Simulation summary

Q: What does DFT-r2SCAN give for the (111) facet of Ni4P2Ta (P4_2/mnm, tetragonal) (NM calculation)?
A: The surface energy is 1.95 J/m2.

Q: What does AMSET (r2SCAN's bands fitted to HSE06's, with spin-orbit coupling) give for 2H-copper scandium oxide (P6_3/mmc, hexagonal) (temperature: 300, bands: hse06, carriers: holes, doping: 19)?
A: The mobility of holes at 300 K by AMSET is 12 cm²/(V s), the mobility of holes at 300 K by AMSET along the second-best axis is 17 cm²/(V s), the share of polar phonons in the pure crystal's scattering of holes at 300 K is 97 %, the rate at which polar phonons scatter holes in the pure crystal at 300 K is 46.9 per ps, the mobility with 10¹⁹ holes per cm³ at 300 K by AMSET is 7 cm²/(V s) and the conductivity with 10¹⁹ holes per cm³ at 300 K by AMSET is 11 S/cm.
As measured, CuScO2 (phase not stated) has a hole mobility of 0.2 cm²/(V s).

Q: What does DFT-r2SCAN give for BaHgS2 (Pmc2_1, orthorhombic)?
A: The lattice thermal conductivity in its best direction at 300 K by the Boltzmann equation in r2SCAN is 1.26 W/(m K).

Q: What does DFT-r2SCAN give for Fe4MgNb (F-43m, cubic)?
A: The bulk modulus is 144 GPa.

Task: estimate the r2SCAN+rVV10 result for BeMgS2 (I-42d, tetragonal).
Answer: calculated band gap 3.57 eV

Task: estimate the DFT-r2SCAN result for the (110) facet of RhScSi2 (Pnma, orthorhombic).
Answer: work function 4.13 eV

Q: What does DFT-r2SCAN give for Ni2Ti (Fd-3m, cubic)?
A: The calculated band gap is 0.00 eV.

Task: estimate the DFT-r2SCAN result for Ba3BiN (P63/mmc).
Answer: density 6.13 g/cm³, energy above competing phases -136 meV/atom and cohesive energy 3.68 eV/atom

Task: estimate the DFT-r2SCAN result for Cd7MgO8 (P3m1, trigonal).
Answer: lattice thermal conductivity along a at 300 K by the Boltzmann equation in r2SCAN 5.51 W/(m K), lattice thermal conductivity along b at 300 K by the Boltzmann equation in r2SCAN 5.51 W/(m K), lattice thermal conductivity along c at 300 K by the Boltzmann equation in r2SCAN 7.66 W/(m K), free path beyond which half of the heat is carried at 300 K by the Boltzmann equation in r2SCAN 25.4 nm, mean lattice thermal conductivity with one isotope of each element at 300 K by the Boltzmann equation in r2SCAN 6.39 W/(m K) and share of the heat-carrying phonons' scattering that is by four-phonon collisions at 300 K by the Boltzmann equation in r2SCAN 18.7 %

Task: estimate the r2SCAN+U result for BiCo2O6 (P-31m, trigonal).
Answer: formation energy -0.98 eV/atom

Task: estimate the r2SCAN+rVV10 result for chalcopyrite AGSe.
Answer: density 5.68 g/cm³, energy above competing phases -29 meV/atom and cohesive energy 3.40 eV/atom
Experimentally, it has a density of 5.84 g/cm³ (chalcopyrite, X-ray) and a cohesive energy of 3.651 eV per atom (mass spectrometry).

Q: What does DFT-r2SCAN give for Ba2CuS3 (Cmcm, orthorhombic)?
A: The bulk modulus is 42 GPa.